Calculated properties

Compound & Space group & System & Theory & Remark & Result \\
\hline
tetragonal SrTiO3 & I4/mcm & Rh on Ti's site, charge +1, spin 1, about C1 symmetry, nucleus: O with 1 Ti at 1.93 Å, 1 Rh at 1.99 Å and 2 Sr at 2.67 to 2.70 Å, 1.99 Å from the atom with the most spin & r2SCAN on HSE06 geometries & some of the distortion may be the host's own & eQV_zz/h at the ¹⁷O nucleus -5.33 MHz; spin density integrated over the atom's Voronoi cell 0.026 electrons \\
fluorinated monoclinic HfO₂(1̄11) surface at a F coverage of 18.3 nm⁻² & - & reaction HfCl2* + F* + HCl(g) → HfCl3* + HF(g) at a top Hf atom (originally bonded to 6 F; already out on the surface, 6.3 Å from its lattice site), reconstructed surface, 1.31 nm² cell & ωB97M-V//r2SCAN+rVV10 & not checked against measurements; the surface has many rebuilt forms, and lower ones may exist; the surface is metastable, as it has a lower form & ligand uptake energy (negative = exothermic) 0.24 eV \\
GaP & - & complex of a Mg substitutional on Ga and an O substitutional on P (Mg_{Ga}–O_{P}), lowest-energy structure taken separately for each charge & r2SCAN & not checked against measurements & P_min (q = 0), lowest principal value of the elastic dipole tensor Pij (P > 0 for expansion) -7.6 eV; intermediate principal elastic dipole component, charge 0 (sign convention: positive = expansive) -7.6 eV; largest principal value of the elastic dipole tensor in charge state 0 (positive for lattice expansion) -5.8 eV \\
hydroxylated (111) surface of bixbyite-type Y₂O₃ with a bridging OH coverage of 3.1 nm⁻² & - & C atom (in C2H5O; bonded to 2 H, O and C) of reacted EtOH (split into C2H5O (on Y) and H (on O)), 0.52 nm⁻² coverage & PBEsol ΔSCF on r2SCAN+rVV10 geometries & its lab check passed, but had no case like this; other products may be lower & C 1s binding energy (referenced to the vacuum level of the adsorbate-free surface, calibrated to one measured line) 290.21 eV \\
cubic BAs & F4̄3m, cubic & complex of a B vacancy defect and the H interstitial (Vac_{B}–Hᵢ), charge -2, nearly C3v symmetry, local vibrational mode: the only one, mainly a stretch of As-H & r2SCAN & the structure may be metastable in r2SCAN; may depend on the cell's size and k-points & deuterium isotopic shift Δν in the harmonic approximation (D substituted for the defect H) -580.7 cm-1; harmonic H/D frequency ratio with the defect's H replaced by D 1.404 \\
hydroxylated α-Al₂O₃(0001) surface with 15.3 nm⁻² of bridging OH & - & reaction O-H* + AlMe2Cl → O-AlMe2* + HCl (first ligand exchange), in-plane supercell area of 1.37 nm² & r2SCAN+rVV10 & the saddle may be that of another motion; so low a frequency is only rough & lower bound on the imaginary frequency of the transition state 109 cm-1 \\
F-terminated Si(100)-(2×1) (one F per dimer atom) & - & etch step F2(g) → F (on a further Si) + F (on the site's neighbour Si and the site's own Si), with the surface's Si-Si (the named bond) parted (the first reaction of F2 near the Si-Si back bond of (*Si)2(*SiF)SiF; biaxially strained by -2%), simulation cell of 1.14 nm² & RPBE//r2SCAN+rVV10 & not checked against measurements & energy change on adsorption of the intact reactant (negative if bound) 0.23 eV; ΔE (separated reactants → product) -4.73 eV \\
amorphous In-Ga oxide (In:Ga = 2:1) & - & O atom (of those within 4 Å) whose 1s level changes most at an O vacancy holding one H (charge -1; with two electrons trapped on metals) & r2SCAN ΔSCF & not checked against measurements; a learned potential made the glass; most sites may ionize in a larger cell; some sites aren't minima in HSE06; some sites include a lasting rearrangement of the glass; most sites are probably less stable than at charge +1 & 1σ spread of the O 1s core-level binding-energy shift over 23 sites 0.42 eV \\
4H-SiC & - & complex of a Be substitutional on Si and a Sc substitutional on Si (Be_{Si}–Sc_{Si}), 4H polytype, charge -2, spin 1/2, on the hexagonal site of Si and the quasi-cubic site of Si, about Cs symmetry, nucleus: C with 3 Si at 1.84 Å and 1 Be at 1.87 Å, 2.93 Å from the atom with the most spin, mean of 2 alike & r2SCAN on HSE06 geometries & - & spin density integrated over the atom's Voronoi cell 0.036 electrons \\
AlN & - & complex of a Mg substitutional on Al and the H interstitial (Mg_{Al}–Hᵢ), charge -1, spin 1/2, about Cs symmetry, nucleus: N with 4 Al at 1.89 to 1.92 Å, 2.32 Å from the atom with the most spin & HSE06 & this charge is never the stable one & ¹⁴N Fermi contact hyperfine constant 8.80 MHz; dipolar hyperfine coupling T of ¹⁴N (A∥ = A_iso + 2T) 2.95 MHz; ¹⁴N nuclear quadrupole coupling constant 0.04 MHz; spin density integrated over the atom's Voronoi cell 0.052 electrons; site-projected net spin of s character (PAW sphere) 0.004 electrons; site-projected net spin of p character (PAW sphere) 0.036 electrons \\
Si on Hf's site near the interface of monoclinic HfO2(001) on amorphous SiO2 & - & site bonded to 7 O atoms, 3.9 Å on the monoclinic HfO₂ side of interface 1 & HISS & one site in one model; the same calculation in HSE06 missed its lab check & Et − EV (0/-2, m-HfO₂) 5.68 eV \\
Ru & P6₃/mmc, hexagonal & ordered substitutional alloy with Ge occupying 1/16 of the Ru sites, neutral Ru₁₅Ge supercell, space group P6̄m2, uniaxial tension along [0001], all other stress components relaxed & r2SCAN & run without spin, though a magnetic state lies lower at the highest stress & lateral strain ε_lat parallel to [21̄1̄0] at 1% axial extension -0.3 %; lateral strain ε_lat parallel to [21̄1̄0] at 2.5% axial extension -0.6 %; lateral strain ε_lat parallel to [21̄1̄0] at 5% axial extension -1.1 %; lateral strain ε_lat parallel to [21̄1̄0] at 7.5% axial extension -1.6 %; lateral strain ε_lat parallel to [21̄1̄0] at 8.8% axial extension -1.8 %; lateral strain ε_lat parallel to [21̄1̄0] at 10% axial extension -2.0 % \\
C₂H₄ on the clean Ti-terminated TiN(111) surface & - & molecular adsorption, coverage 1.08 nm⁻² & RPBE & the same calculation in r2SCAN+rVV10 missed its lab check; the slab's magnetism is unchecked; at best metastable, as a reacted form is lower in r2SCAN+rVV10 & adsorption energy E_ads (negative = exothermic) -1.69 eV \\
gaseous AlOF & - & name: fluorooxoaluminium & binary-encounter-Bethe (BEB) theory on G0W0 levels//ωB97X-D3(BJ) & not checked against measurements & electron energy at the peak of the ionisation cross section 85 eV \\
NH₂/NH-bearing β-Si₃N₄(0001) (6.0 and 6.0 per nm² respectively) after 4.0 exchanges per nm² of NH₂ for F & - & one impact of a neutral 50 eV Ar atom, θ = 0°, aim point 0.1 Å from the topmost Si atom, impact parameters 0.54 Å to H at 0.8 Å above the top and 0.95 Å to N at the top, T = 0 K, depth positive below the host's topmost atom and negative above & r2SCAN molecular dynamics & one trajectory, not a mean & instantaneous penetration depth of the projectile at 0.8 fs -3.75 Å; instantaneous penetration depth of the projectile at 5 fs -3.10 Å; instantaneous penetration depth of the projectile at 9.2 fs -2.45 Å; instantaneous penetration depth of the projectile at 13.4 fs -1.81 Å; instantaneous penetration depth of the projectile at 18 fs -1.18 Å; instantaneous penetration depth of the projectile at 23.3 fs -0.57 Å \\
wurtzite GaN & P63mc & B on Ga's site next to P on N's site, charge 0, Cs symmetry, local vibrational mode: the 5th highest of 7, in a phonon gap & r2SCAN & its lab check passed, but had no case like this & Δω_harm (¹¹B→¹⁰B at defect B) 2.4 cm-1 \\
nitrogen-vacancy–hydrogen complex near the interface of SiO₂-capped polar GaN & - & depth 1.3 Å in the GaN, Ga-polar (0001) face against SiO₂, interface 1 & r2SCAN & one site in one model; the defect moves or rebonds away from this site; includes a wider rearrangement of the stack; an unsure charge correction; the passivant doesn't stay bonded at the defect; its depth differs with its charge; not checked against measurements & energy gain upon attaching an isolated hydrogen atom with the electron chemical potential at the VBM of GaN 2.61 eV \\
water attack on the Si-O bond of SiF₃-OH, assisted by H₃PO₄, in aqueous solution & - & 3 additional explicit water molecules, 1 M etchant, associative mechanism & ωB97M-V/SMD//B3LYP-D4 & this method missed its lab check; in ωB97M-V/SMD it lies below a neighboring minimum, so is no barrier from that side; a structure keeps a stray imaginary mode & G(TS3, H transfer) − G(isolated reactants) at 25 °C 15.4 kJ/mol \\
reaction Mo(PhMe)2* → Mo(PhMe)* + PhMe* on Mo(110) precovered with 9.1 NH per nm² & - & in-plane cell area 1.75 nm² & harmonic transition-state theory on rev-vdW-DF2 & this method missed its lab check on clean surfaces' barriers; the layer has a lower arrangement that the search missed; the path may rise further; any barrier to entering the layer is left out; only an estimate, as no saddle converged; may be too fast, as any rise to the separated fragments isn't counted & log10 of the reactive sticking coefficient at 300 °C, neglecting site blocking by the layer -3.3 \\
ZrC & Fm3̄m, cubic & interstitial W (Wᵢ) diffusion & PBEsol on r2SCAN geometries & not checked against measurements & migration barrier in all three dimensions 1.03 eV; transition-state solution energy of W, highest saddle, vs. elemental bulk W 10.00 eV \\
Cu(111) (clean surface) & - & C atom (bonded to 3 H and N; one of 6 alike) of intact adsorbed Sb(NMe2)3, 1.14 nm⁻² coverage & r2SCAN ΔSCF on r2SCAN+rVV10 geometries & not checked against measurements & core-level C 1s binding-energy shift (relative to C bonded to 3 H and N in gaseous Sb(NMe2)3, after adding the adsorbate-free surface's work function) -1.10 eV; initial-state part of the C 1s shift (relative to C bonded to 3 H and N in gaseous Sb(NMe2)3, after adding the adsorbate-free surface's work function) 1.08 eV; final-state (screening) part of the C 1s shift (relative to C bonded to 3 H and N in gaseous Sb(NMe2)3, after adding the adsorbate-free surface's work function) -2.18 eV \\
oxygen vacancy with incorporated hydrogen near the interface between amorphous Al₂O₃ and the amorphous SiO₂ beneath it & - & 5.2 Å deep in a-Al₂O₃, measured from interface 1 & HISS & one site in one model; includes a wider rearrangement of the stack; the carrier is trapped on other atoms nearby; not checked against measurements & hydrogen binding energy (positive when bound, relative to the free atom) for a charge-conserving reaction at q = 0 2.36 eV \\
the reactant complex of the gas-phase abstraction Nb((CH3)3CN)(N(CH3)2)3 + OH → Nb(CH3C(CH2)(CH3)N)(N(CH3)2)3 + H2O & - & doublet & r2SCAN-D4//ωB97X-D3(BJ) & not checked against measurements & 298 K enthalpy referenced to the isolated reactants -223.4 kJ/mol \\
dangling bond of Si3≡Si• type near the Si(001)/HfO₂ interface & - & 0.6 Å into the Si from interface 1, the upper (001) face of Si against HfO2, total charge 0, reaction: Si-H + NH3 → Si-NH2 + H2 & r2SCAN+rVV10 + transition-state theory with a kT/h prefactor & one path at one site in one model; the bonds that change differ from those named; not checked against measurements & log10 of the forward rate constant (s⁻¹) from the ZPE-corrected barrier at 125 °C 9.6; log10 of the forward rate constant (s⁻¹) from the ZPE-corrected barrier at 400 °C 11.2; log10 of the ZPE-corrected reverse rate constant in s⁻¹ at 125 °C 5.4; log10 of the ZPE-corrected reverse rate constant in s⁻¹ at 400 °C 8.7 \\
a-InGaZnO (In:Ga:Zn = 2:3:1) & - & O atom (neighbours Ga at 1.84 Å (which has 4 O), In at 2.06 Å (6 O), Zn at 2.07 Å (5 O)), defect-free, quenched sample 5, rearranged to a lower-energy structure, broadened by 1 eV, energy axis aligned to the experimental ZnO peak & r2SCAN with half a core hole & such values missed their lab check; a learned potential made the glass & O K-edge absorption onset at a cross section of 0.25 Mb 531.80 eV; O K-edge XAS intensity-weighted average energy (IWAE, 528–548 eV) 539.01 eV; O K-edge XAS peak position (1st of 4 peaks) 534.2 eV; O K-edge XAS peak position (peak 2 of 4) 537.5 eV; position of the 3rd of 4 oxygen K-edge X-ray absorption peaks 544.3 eV; 4th peak energy in O K-XANES (of 4 peaks) 546.5 eV \\
polar orthorhombic (Pca21) HfO2 with Al on 12.5% of the cation sites and Mo on 6.25% of the cation sites & - & stress-free, one quasi-random Hf26Al4Mo2O64 cell, uniform polarization reversal with oxygen crossing the cation planes, through Pbcm & PBEsol & not checked against measurements & energy barrier to polarisation reversal, ΔEb 170.8 meV per formula unit; energy difference between the reversed and initial states at fixed dopant positions 1.2 meV per formula unit; half the switched polarization along c 80.9 μC/cm2 \\
hexagonal La₂O₃ & P3̄m1, trigonal & N substitutional on O (N_{O}), spin magnetic moments of 1 and 0 μB in charge states 0 and -1, respectively & HSE06 & such barriers missed their lab check, and real ones can be far lower & height of the crossing point above the initial-state minimum in the configuration coordinate diagram, electron capture at q = 0 1.19 eV; Marcus electron-capture barrier, q = 0 1.21 eV \\
amorphous In-Zn-O with In:Zn = 2:1 & - & O atom (bonded to 3 In and 1 Zn at 2.10 to 2.20 Å), sample 3, generated by quenching, no defect introduced & LAK on r2SCAN geometries & such values missed their lab check; a learned potential made the glass & ¹⁷O quadrupole coupling constant (C_Q) -2.49 MHz \\
the reaction Mo(NH2)I4* → Mo(NH2)I3* + I* on Mo/N-terminated β-Mo2N(001) & - & - & harmonic transition-state theory on r2SCAN+rVV10//rev-vdW-DF2 & the same calculation in rev-vdW-DF2 missed its lab check on barriers; the program warned about an electronic state; close to its periodic image, so may depend on the cell's size; may include the slab's own magnetism; no saddle, as the path falls straight to the products & log10 of the backward rate constant in site⁻¹ s⁻¹ at 300 °C and unit coverages 1.1 \\
amorphous Ta2O5 & - & one triplet O2 molecule, at one cell's bottleneck, in a ring of 6 Ta and 6 O atoms, centred 1.67 Å from the nearest atom of the undisturbed glass, closest contact O to O 2.32 Å & r2SCAN on r2SCAN+rVV10 geometries & not checked against measurements; a learned potential made the glass; bonds of the glass change; the search can miss sites where the gas takes an electron or reacts & permeation activation energy EP (maximum along the most favorable pathway through the glass, measured from the free gas) 2.33 eV; diffusion activation energy ED (maximum along the most favourable pathway through the glass, measured from the most stable site) 2.06 eV \\
amorphous In-Zn oxide (In:Zn = 1:2) & - & Zn atom (neighbours O at 1.93, 1.95 and 1.98 Å; H at 1.87 Å; nearest metal Zn at 2.91 Å; 1.87 Å from the defect) at interstitial H (charge -1; as H on metal; nearest metals Zn at 1.9 Å, In at 1.9 Å, Zn at 1.9 Å, Zn at 3.2 Å and Zn at 3.2 Å) & LAK on r2SCAN geometries & such values missed their lab check; a learned potential made the glass; usually not the lowest form at this charge; includes a lasting rearrangement of the glass & C_Q (e²qQ/h) of ⁶⁷Zn 25.6 MHz; EFG tensor asymmetry 0.35 \\
C at the Σ11 (332)[11̄0] STGB in bcc W & - & one impurity atom per 0.94 nm² & PBEsol & the same calculation in r2SCAN missed its lab check & segregation energy from interstitial solution in bulk tungsten to the energetically most favourable site (negative if bound) -2.77 eV \\